Calculated properties

According to LAK ΔSCF on r2SCAN geometries, a Zr atom (bonded to 4 O at 2.08 to 2.35 Å and 1 Ti at 3.72 Å; 1.9 Å from the defect's centre; 2.8 Å into the orthorhombic Hf0.5Zr0.5O2 from the electrode's outer plane that the polarization points towards) at an O vacancy (4.4 Å into the orthorhombic Hf0.5Zr0.5O2 from the electrode's outer plane that the polarization points towards) in a stack of orthorhombic Hf0.5Zr0.5O2 sandwiched between two TiN(111) electrodes (remark: atoms' shifts narrowly missed their lab check; one small model of the interface; the stack's own moments are left out; a final state screened by an electron from the metal, up to 1 eV under the poorly screened one; the oxide's binding energies are probably too high) has a Zr 3d binding-energy shift from gaseous ZrF4 (Fermi-level reference for the solid, vacuum-level reference for the gas) of -10.44 eV.